Within r²SCAN, Sn3Ir4Ge [Pm, monoclinic] is found to have a permittivity at 633 nm (ε1) of -2.8 and a permittivity at 633 nm (ε2) of 18.
Within r²SCAN, AlGa6Ag2 [R3, rhombohedral] is found to have a permittivity at 633 nm (ε1) of -39 and a permittivity at 633 nm (ε2) of 29.
Zn4PdZr5 [P4/mmm, tetragonal] was studied in r²SCAN, where its permittivity at 633 nm (ε1) equals 1.8 and its permittivity at 633 nm (ε2) equals 24.
InPtY [P-62m, hexagonal] was studied in r²SCAN, where its permittivity at 633 nm (ε1) equals 4.1 and its permittivity at 633 nm (ε2) equals 18.
Pd2CaGeSi [P4/nmm, tetragonal] was studied in r²SCAN, where its permittivity at 633 nm (ε1) equals -12 and its permittivity at 633 nm (ε2) equals 10.
Within r²SCAN, Ag6Ga5Al [C2/m] is found to have a permittivity at 633 nm (ε1) of -23 and a permittivity at 633 nm (ε2) of 20.
ZrTiRh2 [P4/mmm] was studied in r²SCAN, where its permittivity at 633 nm (ε1) equals -1.8 and its permittivity at 633 nm (ε2) equals 22.
Within r²SCAN+rVV10, La4SeS3 [Cmmm, orthorhombic] is found to have a permittivity at 633 nm (ε1) of -3.1 and a permittivity at 633 nm (ε2) of 2.0.